Relaxed structures from a DFT study of the Zn vacancy at the Se core of the 30° Shockley partial in ZnSe (F-43m)

They can include metastable forms and reference structures, such as a clean host or a free molecule. Learned potentials proposed many of the starting structures, and made any amorphous part.

The defect in the dipole's cell (Se288Zn287), relaxed in r2SCAN:
575
Lattice="21.4935 -19.6491 0.9503 20.2659 19.6491 -1.1305 0 0 16.0278" pbc="T T T"
Se 11.008 9.386 -0.545
Zn 27.242 10.274 -0.512
Se 27.248 12.703 -0.473
Se 15.683 6.103 -0.386
Zn 24.954 6.986 -0.406
Se 17.987 9.382 -0.376
Se 24.941 9.424 -0.423
Zn 13.332 10.179 -0.443
Zn 20.3 10.21 -0.371
Se 13.362 12.658 -0.435
Zn 15.693 13.459 -0.361
Zn 22.634 13.503 -0.378
Zn 22.72 3.696 -0.265
Se 22.662 6.14 -0.346
Zn 17.992 6.922 -0.344
Se 20.318 12.663 -0.348
Se 22.67 15.95 -0.306
Zn 18.086 16.759 -0.266
Se 25.25 -0.416 -0.061
Zn 13.837 0.39 -0.051
Zn 20.639 0.416 -0.064
Zn 27.494 0.47 -0.087
Se 18.369 -0.422 -0.035
Se 23.125 -3.677 0.107
Zn 18.485 -2.869 0.113
Zn 25.432 -2.874 0.128
Se 16.208 -3.717 0.202
Se 30.209 -3.619 0.235
Zn 16.238 -6.156 0.258
Zn 30.191 -6.125 0.323
Zn 11.628 -2.993 0.309
Se 13.951 -7.019 0.378
Zn 9.296 -6.119 0.551
Se 9.299 -3.691 0.612
Zn 32.563 -2.915 0.578
Se 37.24 -3.722 0.664
Zn 9.238 0.39 0.694
Zn 4.725 -2.848 0.763
Se 39.7 -0.428 0.805
Se 4.783 -0.401 0.898
Se 32.775 -0.417 0.862
Zn 37.423 0.412 0.86
Zn 2.524 0.438 0.958
Se 37.583 2.861 1.065
Se 9.81 2.77 1.245
Zn 5.102 3.697 1.154
Zn 33.084 3.792 1.209
Se 33.067 6.206 1.279
Zn 7.495 6.944 1.345
Zn 30.747 0.67 1.409
Se 30.754 3.035 1.457
Zn 12.176 3.513 1.537
Se 12.159 6.029 1.51
Zn 28.411 7.038 1.465
Se 28.41 9.461 1.478
Zn 26.1 13.53 1.544
Se 26.13 6.167 1.593
Zn 14.469 6.874 1.601
Se 14.492 9.355 1.568
Se 21.47 9.401 1.63
Zn 16.81 10.178 1.623
Zn 23.776 10.241 1.587
Se 16.843 12.645 1.643
Se 23.787 12.684 1.615
Se 16.947 2.847 1.717
Se 23.897 2.865 1.749
Zn 19.243 3.67 1.745
Zn 26.158 3.733 1.667
Se 19.182 6.123 1.665
Zn 21.484 6.952 1.656
Zn 19.165 13.474 1.66
Se 19.215 15.932 1.731
Zn 21.542 16.779 1.709
Se 28.71 -0.402 1.944
Zn 17.154 0.401 1.932
Zn 24.073 0.424 1.929
Se 14.884 -0.431 2.006
Se 21.8 -0.415 1.957
Se 24.236 -16.758 2.1
Zn 19.644 -15.946 2.134
Se 19.647 -3.684 2.131
Zn 21.942 -2.867 2.103
Se 19.703 -13.494 2.215
Se 26.647 -13.483 2.207
Zn 22.029 -12.67 2.185
Se 22.043 -10.211 2.217
Zn 24.365 -9.403 2.222
Se 24.356 -6.937 2.198
Zn 19.701 -6.134 2.2
Zn 26.675 -6.14 2.237
Se 26.641 -3.664 2.154
Zn 15.002 -2.878 2.173
Zn 28.965 -2.891 2.196
Zn 15.13 -12.659 2.307
Se 29.011 -10.223 2.298
Zn 17.424 -9.399 2.269
Se 17.399 -6.957 2.265
Se 31.359 -6.946 2.347
Se 12.741 -3.747 2.34
Se 15.116 -10.231 2.357
Zn 31.341 -9.439 2.392
Zn 12.771 -6.165 2.364
Zn 10.461 -9.381 2.489
Se 10.453 -6.957 2.534
Zn 33.696 -6.183 2.514
Se 33.743 -3.699 2.583
Se 5.863 -3.685 2.745
Zn 36.099 -2.906 2.672
Zn 8.181 -2.826 2.651
Se 8.229 -0.397 2.791
Zn 40.855 0.418 2.827
Se 36.245 -0.438 2.852
Zn 5.973 0.423 2.891
Zn 34.002 0.461 2.888
Se 1.373 -0.412 2.956
Zn 36.482 3.713 3.084
Se 6.247 2.877 3.164
Se 34.154 2.888 3.192
Zn 8.64 3.589 3.244
Se 8.656 6.087 3.341
Zn 31.91 7.028 3.299
Zn 29.553 3.832 3.477
Se 29.589 6.239 3.455
Zn 10.991 6.869 3.492
Se 11.006 9.365 3.456
Zn 27.24 10.27 3.494
Se 27.244 12.698 3.533
Se 13.427 2.796 3.607
Se 15.679 6.101 3.619
Zn 24.952 6.983 3.601
Se 17.986 9.381 3.63
Se 24.94 9.421 3.584
Zn 13.328 10.171 3.563
Zn 20.3 10.21 3.635
Se 13.36 12.651 3.571
Zn 15.691 13.456 3.647
Zn 22.638 13.503 3.628
Se 11.49 -0.559 3.684
Se 27.332 2.896 3.677
Zn 15.723 3.637 3.697
Zn 22.716 3.692 3.743
Se 22.661 6.137 3.662
Zn 17.989 6.921 3.66
Se 20.321 12.664 3.658
Se 22.68 15.951 3.697
Zn 18.086 16.757 3.746
Se 20.432 2.857 3.765
Zn 20.602 0.411 3.938
Zn 27.492 0.472 3.924
Se 18.322 -0.416 3.961
Se 25.248 -0.415 3.953
Zn 13.647 0.351 4.03
Se 20.765 -16.777 4.131
Zn 23.1 -15.943 4.107
Se 23.123 -3.677 4.122
Zn 18.451 -2.862 4.119
Zn 25.43 -2.874 4.139
Se 23.169 -13.484 4.187
Zn 18.57 -12.666 4.23
Zn 25.501 -12.674 4.208
Se 25.527 -10.205 4.232
Zn 20.887 -9.399 4.225
Se 20.865 -6.944 4.21
Zn 23.177 -6.137 4.197
Se 16.163 -3.684 4.196
Se 30.21 -3.62 4.242
Se 16.25 -13.495 4.303
Se 18.571 -10.218 4.27
Zn 27.856 -9.407 4.291
Se 27.865 -6.926 4.253
Zn 16.218 -6.125 4.263
Zn 30.192 -6.127 4.331
Zn 13.948 -9.399 4.362
Se 13.926 -6.972 4.369
Zn 11.582 -2.837 4.384
Se 11.628 -10.199 4.476
Zn 9.294 -6.129 4.558
Se 9.289 -3.71 4.627
Zn 32.563 -2.916 4.585
Se 37.24 -3.725 4.673
Zn 4.739 -2.851 4.769
Se 39.702 -0.431 4.827
Se 4.814 -0.4 4.892
Se 32.775 -0.417 4.868
Zn 9.598 0.339 4.869
Zn 37.425 0.409 4.873
Zn 2.544 0.432 4.965
Se 37.587 2.857 5.074
Zn 5.104 3.691 5.172
Zn 33.085 3.801 5.216
Se 9.818 2.802 5.277
Se 33.066 6.216 5.286
Zn 7.507 6.922 5.337
Zn 30.749 0.675 5.414
Se 30.755 3.04 5.464
Se 12.163 6.055 5.523
Zn 28.408 7.035 5.472
Se 28.406 9.457 5.485
Zn 12.17 3.554 5.555
Se 26.127 6.163 5.601
Zn 14.478 6.883 5.611
Se 14.495 9.361 5.576
Se 21.467 9.399 5.637
Zn 16.814 10.181 5.63
Zn 23.774 10.239 5.594
Se 16.847 12.647 5.65
Se 23.786 12.681 5.622
Zn 26.099 13.528 5.552
Se 16.938 2.849 5.728
Zn 26.152 3.729 5.675
Se 19.177 6.123 5.671
Zn 21.48 6.95 5.663
Zn 19.171 13.477 5.668
Se 19.228 15.934 5.739
Zn 21.559 16.781 5.719
Se 23.89 2.862 5.758
Zn 19.233 3.67 5.753
Se 28.715 -0.401 5.949
Zn 17.129 0.399 5.947
Zn 24.049 0.419 5.935
Se 14.863 -0.42 6.037
Se 21.768 -0.414 5.964
Se 24.243 -16.763 6.103
Zn 19.647 -15.949 6.147
Se 19.621 -3.675 6.137
Zn 21.921 -2.865 6.109
Se 19.706 -13.498 6.223
Se 26.652 -13.49 6.209
Zn 22.03 -12.673 6.198
Se 22.046 -10.215 6.225
Zn 24.367 -9.405 6.234
Se 24.36 -6.939 6.205
Zn 19.686 -6.126 6.208
Zn 26.677 -6.14 6.245
Se 26.645 -3.665 6.16
Zn 14.97 -2.859 6.194
Zn 28.968 -2.89 6.203
Zn 15.123 -12.632 6.315
Se 29.015 -10.241 6.296
Zn 17.413 -9.381 6.275
Se 17.378 -6.937 6.271
Se 15.1 -10.198 6.366
Zn 31.343 -9.451 6.396
Se 31.359 -6.956 6.352
Zn 12.758 -6.144 6.376
Se 12.714 -3.732 6.364
Zn 10.458 -9.387 6.494
Se 10.449 -6.967 6.538
Zn 33.695 -6.188 6.521
Se 33.742 -3.703 6.59
Zn 36.097 -2.909 6.68
Zn 8.179 -2.837 6.66
Se 5.859 -3.688 6.755
Se 8.253 -0.407 6.775
Zn 40.885 0.414 6.839
Se 36.24 -0.44 6.86
Zn 6.001 0.422 6.897
Zn 33.999 0.462 6.894
Se 1.411 -0.41 6.975
Zn 36.482 3.713 7.087
Se 6.255 2.878 7.172
Se 34.153 2.889 7.196
Zn 8.639 3.616 7.28
Zn 31.911 7.035 7.308
Se 8.656 6.106 7.351
Zn 29.553 3.834 7.483
Se 29.59 6.241 7.462
Zn 10.993 6.874 7.514
Se 11.008 9.37 7.467
Zn 27.235 10.263 7.502
Se 27.236 12.689 7.542
Se 13.416 2.809 7.618
Se 15.677 6.104 7.63
Zn 24.947 6.978 7.608
Se 17.987 9.381 7.637
Se 24.934 9.416 7.591
Zn 13.33 10.171 7.573
Zn 20.3 10.211 7.642
Se 13.362 12.652 7.579
Zn 22.643 13.507 7.637
Se 27.333 2.896 7.682
Zn 15.711 3.64 7.705
Se 22.655 6.132 7.669
Zn 17.987 6.921 7.668
Se 20.324 12.664 7.666
Zn 15.693 13.456 7.654
Se 22.694 15.954 7.707
Se 20.418 2.852 7.775
Zn 22.705 3.686 7.752
Zn 18.09 16.756 7.75
Se 11.477 -0.54 7.884
Se 25.249 -0.417 7.949
Zn 27.492 0.472 7.925
Se 18.277 -0.411 7.994
Zn 20.568 0.405 7.952
Se 20.778 -16.78 8.139
Zn 23.116 -15.951 8.122
Se 23.123 -3.679 8.118
Zn 18.428 -2.857 8.132
Zn 25.429 -2.875 8.141
Zn 13.641 0.368 8.057
Se 23.177 -13.49 8.195
Zn 18.57 -12.667 8.233
Zn 25.512 -12.685 8.221
Se 25.532 -10.214 8.239
Zn 20.887 -9.401 8.228
Se 20.867 -6.947 8.205
Zn 23.177 -6.138 8.2
Se 16.133 -3.669 8.221
Se 30.21 -3.623 8.248
Se 16.25 -13.496 8.297
Se 18.572 -10.219 8.264
Zn 27.861 -9.418 8.293
Se 27.867 -6.934 8.257
Zn 16.2 -6.112 8.277
Zn 30.192 -6.129 8.335
Zn 13.935 -9.363 8.379
Se 13.896 -6.928 8.405
Zn 11.555 -2.845 8.406
Se 11.624 -10.19 8.487
Zn 9.287 -6.15 8.561
Se 9.281 -3.741 8.628
Zn 32.563 -2.916 8.591
Se 37.243 -3.725 8.679
Zn 4.758 -2.84 8.788
Se 39.702 -0.431 8.825
Se 4.895 -0.396 8.931
Se 32.772 -0.417 8.874
Zn 9.491 0.327 8.907
Zn 37.426 0.411 8.875
Zn 2.614 0.422 8.986
Se 37.588 2.859 9.076
Zn 5.136 3.672 9.206
Zn 33.083 3.796 9.221
Se 9.787 2.806 9.297
Se 33.065 6.211 9.291
Zn 30.745 0.672 9.418
Zn 7.511 6.924 9.36
Se 30.753 3.037 9.469
Se 12.158 6.043 9.54
Zn 28.409 7.038 9.479
Se 28.408 9.46 9.493
Zn 12.134 3.531 9.566
Se 26.128 6.165 9.607
Zn 14.469 6.875 9.624
Se 14.494 9.355 9.585
Se 21.464 9.395 9.644
Zn 16.812 10.177 9.639
Zn 23.771 10.237 9.602
Se 23.787 12.679 9.631
Zn 26.1 13.531 9.563
Se 16.916 2.838 9.74
Zn 26.155 3.731 9.68
Se 19.171 6.113 9.679
Zn 21.473 6.945 9.67
Se 16.846 12.644 9.657
Zn 19.17 13.475 9.674
Se 19.227 15.932 9.744
Zn 21.558 16.778 9.722
Se 23.893 2.862 9.761
Zn 19.217 3.658 9.764
Se 21.79 -0.42 9.948
Zn 24.065 0.42 9.932
Se 28.711 -0.403 9.953
Zn 17.057 0.39 9.992
Se 24.265 -16.767 10.115
Zn 19.649 -15.949 10.15
Se 19.635 -3.686 10.125
Zn 21.931 -2.87 10.107
Se 14.76 -0.411 10.141
Se 19.706 -13.497 10.226
Se 26.661 -13.502 10.221
Zn 22.032 -12.674 10.202
Se 22.046 -10.215 10.229
Zn 24.368 -9.407 10.238
Se 24.359 -6.941 10.209
Zn 19.694 -6.135 10.205
Zn 26.678 -6.143 10.248
Se 26.643 -3.667 10.164
Zn 28.966 -2.892 10.208
Zn 14.949 -2.847 10.226
Zn 15.125 -12.649 10.31
Se 15.109 -10.219 10.348
Se 29.016 -10.236 10.305
Zn 17.42 -9.395 10.272
Se 17.39 -6.954 10.257
Zn 31.341 -9.441 10.403
Se 31.359 -6.948 10.358
Zn 12.723 -6.08 10.423
Zn 10.46 -9.377 10.509
Zn 33.696 -6.184 10.527
Se 12.655 -3.64 10.463
Se 10.438 -6.954 10.561
Se 33.743 -3.699 10.596
Zn 8.193 -2.803 10.643
Zn 36.099 -2.907 10.685
Se 5.874 -3.69 10.77
Zn 40.881 0.416 10.834
Se 8.461 -0.448 10.914
Se 36.241 -0.438 10.863
Zn 6.209 0.375 10.939
Zn 33.998 0.461 10.899
Se 1.402 -0.413 10.959
Zn 36.482 3.711 11.091
Se 6.299 2.856 11.191
Se 34.153 2.887 11.202
Zn 31.908 7.024 11.313
Zn 8.696 3.587 11.377
Se 8.661 6.106 11.363
Zn 29.552 3.83 11.489
Se 29.587 6.236 11.469
Zn 10.983 6.893 11.517
Se 11.008 9.386 11.471
Zn 27.236 10.265 11.509
Se 15.665 6.072 11.638
Zn 24.949 6.98 11.614
Se 17.983 9.369 11.644
Se 24.935 9.417 11.598
Zn 13.331 10.179 11.578
Zn 20.295 10.205 11.648
Se 13.362 12.658 11.585
Se 27.238 12.69 11.554
Zn 22.638 13.505 11.643
Se 13.357 2.746 11.65
Se 27.332 2.894 11.688
Zn 15.663 3.595 11.715
Se 22.658 6.135 11.674
Zn 17.975 6.905 11.673
Se 20.321 12.66 11.672
Zn 15.694 13.46 11.659
Se 22.687 15.951 11.713
Se 20.431 2.854 11.775
Zn 22.715 3.691 11.755
Zn 18.089 16.758 11.754
Se 18.349 -0.429 11.949
Zn 20.621 0.409 11.935
Zn 27.493 0.47 11.932
Se 25.249 -0.418 11.955
Se 20.778 -16.778 12.143
Zn 23.118 -15.951 12.121
Se 23.125 -3.679 12.123
Zn 18.461 -2.875 12.124
Zn 25.431 -2.876 12.146
Se 23.177 -13.49 12.199
Zn 18.57 -12.67 12.237
Zn 25.514 -12.685 12.224
Se 25.531 -10.212 12.244
Zn 20.887 -9.402 12.233
Se 20.867 -6.948 12.211
Zn 23.179 -6.139 12.205
Se 16.178 -3.712 12.19
Zn 13.558 0.315 12.235
Se 16.249 -13.498 12.302
Se 18.572 -10.222 12.27
Zn 27.859 -9.412 12.298
Se 27.866 -6.929 12.264
Zn 16.226 -6.149 12.268
Zn 30.192 -6.126 12.343
Se 30.209 -3.62 12.255
Zn 13.948 -9.419 12.36
Se 13.931 -6.993 12.359
Se 11.625 -10.203 12.493
Zn 9.283 -6.124 12.586
Zn 11.544 -2.894 12.573
Zn 32.563 -2.915 12.597
Se 9.25 -3.72 12.676
Se 37.242 -3.722 12.684
Zn 4.748 -2.833 12.786
Se 39.702 -0.429 12.825
Se 4.862 -0.392 12.887
Se 32.773 -0.417 12.881
Zn 37.424 0.411 12.879
Zn 2.591 0.426 12.961
Se 37.586 2.859 13.083
Se 11.379 -0.504 13.203
Zn 5.131 3.664 13.186
Zn 33.084 3.793 13.228
Se 33.066 6.207 13.298
Zn 30.746 0.671 13.426
Se 9.817 2.764 13.35
Zn 7.509 6.935 13.35
Se 30.753 3.036 13.477
Zn 12.052 3.613 13.548
Se 12.176 6.1 13.539
Zn 28.407 7.031 13.487
Se 28.403 9.452 13.5
Se 26.126 6.163 13.614
Zn 14.488 6.898 13.624
Se 14.502 9.373 13.589
Zn 16.819 10.187 13.643
Zn 23.773 10.239 13.608
Se 23.783 12.68 13.639
Zn 26.095 13.532 13.567
Se 16.945 2.845 13.736
Zn 26.156 3.73 13.687
Se 19.178 6.124 13.685
Zn 21.481 6.951 13.676
Se 21.467 9.399 13.651
Se 16.848 12.651 13.663
Zn 19.171 13.479 13.679
Zn 21.553 16.784 13.724
Se 23.895 2.863 13.768
Zn 19.239 3.674 13.763
Se 19.223 15.936 13.75
Zn 24.068 0.42 13.942
Se 15.025 -0.483 14.045
Se 21.793 -0.416 13.962
Se 28.711 -0.403 13.961
Zn 17.253 0.416 13.957
Se 24.256 -16.766 14.118
Se 19.644 -3.687 14.135
Zn 21.939 -2.867 14.115
Zn 19.647 -15.948 14.154
Se 19.704 -13.496 14.233
Se 26.66 -13.502 14.223
Zn 22.031 -12.673 14.205
Se 22.045 -10.214 14.236
Zn 24.367 -9.405 14.243
Se 24.358 -6.938 14.217
Zn 19.699 -6.137 14.214
Se 26.643 -3.665 14.172
Zn 15.051 -2.924 14.22
Zn 28.966 -2.891 14.216
Zn 15.127 -12.654 14.319
Se 29.013 -10.227 14.312
Zn 17.421 -9.402 14.282
Se 17.396 -6.96 14.27
Zn 26.677 -6.141 14.256
Se 15.109 -10.225 14.359
Zn 31.341 -9.44 14.411
Se 31.358 -6.945 14.367
Zn 12.782 -6.279 14.402
Se 12.816 -3.872 14.396
Zn 10.454 -9.401 14.516
Zn 33.696 -6.182 14.534
Se 10.445 -6.981 14.563
Se 33.742 -3.698 14.603
Zn 36.098 -2.906 14.691
Zn 8.137 -2.741 14.704
Se 8.222 -0.348 14.689
Se 5.848 -3.689 14.78
Zn 40.873 0.417 14.836
Se 36.242 -0.437 14.87
Zn 33.999 0.46 14.906
Se 1.395 -0.408 14.955
Zn 6.002 0.403 14.957
Zn 36.481 3.71 15.099
Se 6.259 2.883 15.204
Se 34.152 2.886 15.21
Zn 8.661 3.667 15.23
Zn 31.91 7.019 15.322
Se 8.648 6.145 15.381
Zn 29.554 3.828 15.498
Se 29.588 6.235 15.477
Zn 10.988 6.892 15.521
Se 11.609 -0.585 15.649
Se 13.429 2.799 15.599
Se 27.332 2.894 15.696
Zn 15.722 3.638 15.718
Se 20.437 2.859 15.782
Se 20.771 -16.777 16.15
Zn 23.109 -15.946 16.121
Se 23.173 -13.486 16.205
Zn 18.569 -12.669 16.246
Zn 25.511 -12.682 16.22
Zn 20.887 -9.401 16.241
Se 20.867 -6.946 16.223
Zn 23.179 -6.137 16.214
Se 16.249 -13.499 16.313
Se 18.571 -10.221 16.282
Se 25.529 -10.209 16.25
Zn 27.857 -9.411 16.307
Se 27.865 -6.927 16.273
Zn 13.958 -9.44 16.389
Se 11.628 -10.208 16.502
